We ran DFT-HSE06 on a neutral tin monovacancy (VSn) (site 2 of 2) in Sn<sub>3</sub>Mg [#139] (periodic cell with 32 atoms) and found that its DOS near E<sub>F</sub> (about ±0.4 eV) is 0.458 states/eV per atom.
We ran DFT-r2SCAN on neutral strontium on the aluminum site (SrAl) (site 1 of 3) in Al<sub>4</sub>InZn<sub>3</sub>Sr<sub>2</sub> [#115] (periodic cell with 30 atoms) and found that its DOS near E<sub>F</sub> (about ±0.4 eV) is 0.342 states/eV per atom.
We ran HSE03 on Sn<sub>4</sub>AuAg<sub>11</sub> [#6] (large pair separation) (remark: doubtful) and found that its DOS near E<sub>F</sub> (about ±0.4 eV) is 0.258 states/eV per atom.
When CuUAs<sub>2</sub> [#129] is calculated with DFT-HSE06, the DOS near E<sub>F</sub> (about ±0.4 eV) is 0.338 states/eV per atom, the degree of spin polarisation around E<sub>F</sub> is 46.88 % and the maximum atom-resolved spin moment is 2.039 Bohr magnetons.
We ran DFT-HSE06 on neutral niobium on the gold site (NbAu) in Au<sub>2</sub>Nb<sub>5</sub> [#139] (periodic cell with 35 atoms) and found that its DOS near E<sub>F</sub> (about ±0.4 eV) is 0.725 states/eV per atom.
We ran DFT-HSE06 on a lithium-for-palladium substitution (LiPd) (next to 3 Cd and 6 La) in CdPdLa [#157] (on 1 of 9 sublattice sites) and found that its DOS near E<sub>F</sub> (about ±0.4 eV) is 0.612 states/eV per atom.
We ran DFT-HSE06 on neutral germanium on the aluminum site (GeAl) in SnAl<sub>3</sub>IrY<sub>3</sub>Ge [#143] (periodic cell with 27 atoms) and found that its DOS near E<sub>F</sub> (about ±0.4 eV) is 0.265 states/eV per atom.
When a neutral lead monovacancy (VPb) in Pb<sub>3</sub>Zr<sub>5</sub>O [#193] (periodic cell with 36 atoms) is calculated with DFT-HSE06, the DOS near E<sub>F</sub> (about ±0.4 eV) is 0.483 states/eV per atom.
We ran DFT-PBEsol on an indium-for-thallium substitution (InTl) in Tl<sub>2</sub>Li<sub>5</sub> [#166] (on 1 of 8 sublattice sites) and found that its DOS near E<sub>F</sub> (about ±0.4 eV) is 0.351 states/eV per atom.
When a neutral nitrogen monovacancy (VN) (site 1 of 3) in TiZr<sub>5</sub>N<sub>6</sub> [#164] (periodic cell with 36 atoms) is calculated with DFT-r2SCAN, the DOS near E<sub>F</sub> (about ±0.4 eV) is 0.354 states/eV per atom.
When a palladium-for-nickel substitution (PdNi) (site 3 of 3) in Ni<sub>7</sub>Sc [#187] (on 1 of 21 sublattice sites) is calculated with DFT-PBEsol, the DOS near E<sub>F</sub> (about ±0.4 eV) is 1.329 states/eV per atom, the degree of spin polarisation around E<sub>F</sub> is -39.50 %, the net magnetic moment of the simulation cell (spin only) is 7.027 Bohr magnetons and the maximum atom-resolved spin moment is 0.468 Bohr magnetons.
When Ni<sub>2</sub>Nb [#194] is calculated with DFT-PBEsol, the DOS near E<sub>F</sub> (about ±0.4 eV) is 1.337 states/eV per atom.
We ran r2SCAN+SOC on Ga<sub>2</sub>Ir<sub>4</sub>ScMg [#123] and found that its DOS near E<sub>F</sub> (about ±0.4 eV) is 0.188 states/eV per atom.
When neutral oxygen at an interstitial site (O<sub>i</sub>) in ZnSr<sub>2</sub>Ba [#12] (periodic cell with 32 atoms) is calculated with DFT-r2SCAN, the DOS near E<sub>F</sub> (about ±0.4 eV) is 0.904 states/eV per atom.
We ran DFT-PBEsol on hexagonal Sb2Te [P-3m1] and found that its DOS near E<sub>F</sub> (about ±0.4 eV) is 0.161 states/eV per atom.
We ran DFT-PBEsol on Ga<sub>3</sub>Ru<sub>2</sub>La [#191] and found that its DOS near E<sub>F</sub> (about ±0.4 eV) is 0.790 states/eV per atom.